Simulation summary

With r2SCAN, we obtain for the (100) surface of YNiAl3 (space group Pnma) (ending in Al over NiAl) a specific surface energy of 1.68 J m-2.